Calculated properties

| compound | space group | case | method | result |
|---|---|---|---|---|
| orthorhombic Sr2LaO3 | Immm | - | DFT (r2SCAN) | volumetric mass density 5.88 g/cm3; decomposition energy ΔEd (compound minus competing phases) 78 meV/atom; cohesive energy Ec 5.62 eV/atom; density of states at the Fermi level 0.26 per eV per atom |
| monoclinic ScTa5C5 | C2/m | (010) face | RPBE | O adsorption energy (RPBE) -1.238 eV |